Calculated properties

double perovskite Ca2NiWO6 by r2SCAN+U → frequency of the lowest Γ-point optical mode 88 1/cm